DFT results

Sm2CuS (space group Cmcm); HSE06 (remark: 4f levels left out); computed Eg 0.00 eV
Al3CZr3 (space group Fd-3m), S at an interstitial site; r2SCAN; effective volume of one added sulfur atom 9.1 Å³; Δμ_tot of the cell upon incorporation of a single S atom 0.00 Bohr magnetons
HfSeTe (space group P21/m); r²SCAN+rVV10; density ρ 7.44 g/cm³; energy relative to the most stable decomposition products 10 meV atom⁻¹; cohesive energy per atom 5.22 eV per atom; total density of states (TDOS) at EF 0.02 per eV per atom
NbV3Te8 (space group P-6m2); r²SCAN+rVV10 (remark: the magnetic order is undecided); largest site-resolved magnetic moment 1.29 Bohr magnetons; Js 0.15 T; Fermi-level spin polarization magnitude 30 %; energy of the lowest non-ferromagnetic order relative to the ferromagnetic state -2 meV per magnetic atom
Ga2O4Pb (space group Ama2); r2SCAN; compression modulus 67 GPa
HgCd3Se4 (space group P-43m); HSE06; computed Eg 1.03 eV
Nb7Ti (space group I4/mmm); r2SCAN; rigidity modulus 19 GPa; tensile modulus 56 GPa
Bi3CuTi5 (space group P63/mcm); r²SCAN+rVV10; rigidity modulus 66 GPa; tensile modulus 166 GPa
weberite-type Gd3NbO7 (space group Cmcm); r2SCAN; computed Eg 3.23 eV
V2SiC (space group P63/mmc), face: (0 0 1), rich: C; r2SCAN; surface formation energy of the most stable termination of the (001) facet at the upper limit of the carbon chemical potential 2.88 J/m^2
IrNi3Si4 (space group Pm); r2SCAN; rigidity modulus 96 GPa; tensile modulus 247 GPa
(110)-oriented σ-IrNb2 surface; r²SCAN+rVV10; surface energy γ 3.12 J/m^2
Co6Ge6Mg (space group P6/mmm); r2SCAN; formation energy per atom -0.08 eV per atom
Ta8W (space group I4/mmm); PBEsol; formation energy per atom -0.02 eV per atom
Ac2SnTe (space group I41/amd); r2SCAN; rigidity modulus 28 GPa; tensile modulus 69 GPa
Mg2PtGe2 (space group C2/m); r2SCAN; rigidity modulus 28 GPa; tensile modulus 77 GPa
TiAl3-type Pd3Tl (space group I4/mmm); r2SCAN; rigidity modulus 41 GPa; tensile modulus 114 GPa
(100)-oriented ordered Sn0.5Ge0.5O2 surface (space group I41md); r2SCAN; surface energy γ 1.09 J/m^2
ordered Cd0.2Zn0.8O (space group I-4m2); HSE06; computed minimum direct energy gap 1.90 eV; computed Eg (with SOC) 1.89 eV; density ρ 5.93 g/cm³; energy relative to the most stable decomposition products 30 meV atom⁻¹
CuSi64 (space group R-3m); r2SCAN; formation energy per atom 0.03 eV per atom
Ge3Mo2Na3O12 (space group Ia-3d); r2SCAN; volume per atom 11.9 Å^3/atom
ordered SnSe0.5S0.5 (space group Pmc21); HSE06; computed Eg 0.89 eV
Zn4Cr3Sb(P2O7)4 (space group P1); r²SCAN+U, from the elastic constants; compressional wave speed in the polycrystal 5.60 km/s; S-wave velocity VS of the polycrystalline aggregate 3.06 km/s; Debye temperature θD calculated from elastic constants 424 K
SrTe2 (space group I4/mcm); r²SCAN+rVV10; rigidity modulus 23 GPa; tensile modulus 56 GPa
GaNi3 (space group Pm-3m); r2SCAN; density ρ 9.22 g/cm³; energy relative to the most stable decomposition products -24 meV atom⁻¹; cohesive energy per atom 4.46 eV per atom; total density of states (TDOS) at EF 0.51 per eV per atom
zinc-blende aluminum antimonide; the study of doping limits (r²SCAN, against HSE06's band edges); n-type doping limit below the CBM -0.04 eV
O5TeZn2 (space group C2/c); derived from HSE06, and from the study of self-trapping (r²SCAN, with the carrier's self-interaction removed), with any spin-orbit correction; computed separation of the self-trapped hole level from the CBM (any SOC correction included in the gap) 1.66 eV
orthorhombic AsCa3N; HSE06; computed Eg 1.70 eV
Bi2Se2S (space group R-3m); r²SCAN+D4; computed Eg 0.67 eV
(11-20)-oriented Ag3Li3Sn surface (space group R3m); the study of adsorption in HSE06+D4 (starting from r²SCAN+rVV10's structures); ΔE_H* (HSE06+D4) -0.36 eV
(20-1)-oriented Al4Fe3Re2 surface (space group C2/m); r2SCAN; surface energy γ 2.04 J/m^2
MoTa7 (space group Cmmm); r2SCAN; compression modulus 210 GPa